| crystal | space group | system | theory | volume [Å³ per atom] |
|---|---|---|---|---|
| Fe1 Ru1 Sc1 Zr1 | F-43m, no. 216 | (001) in-plane biaxial strain of -2.25% | r²SCAN | 15.6 |